DFT results

When Fe2Co3Pt3 in P-4m2 (on the lattice of Fe2Co3Ni3) is calculated with DFT-PBEsol, the net moment is 1.19 μB per atom.
We ran LAK on Cr4AlPbC2 in P-6m2 (on the lattice of Cr4AlGeC2) and found that its net moment is 0.61 μB per atom.